First-principles data

HfVS4 (P-3m1) by rVV10 => magnetic moment per atom 0.17 μB/atom